First-principles data

* Heusler MnCo2Si (space group Fm-3m), +1.2% biaxial strain in the (001) plane: hybrid DFT (HSE06) calculated band gap 0.00 eV; vs lab value: unstrained MnCo2Si (full-Heusler, Fm-3m): band gap = 0 eV (metallic, no gap)
* tetragonal BaLa2SnO6 (space group P4/mmm): HSEsol calculated band gap 0.00 eV
* rhombohedral VRu5ZrN7 (space group R3m): DFT (r2SCAN) calculated band gap 0.00 eV
* SrLaF5 (space group P4/mmm): WC calculated band gap 5.48 eV
* monoclinic TiMo4 (space group C2/m): DFT (r2SCAN) calculated band gap 0.00 eV
* tetragonal NiCu4Ag4 (space group I4/mmm): DFT-PBEsol calculated band gap 0.00 eV
* triclinic C6H8N10O10 (space group P-1), -0.5% biaxial strain parallel to (001): optB88-vdW calculated band gap 2.50 eV
* Zn3In3Si2TaO14 (space group P321): DFT-PBEsol calculated band gap 1.90 eV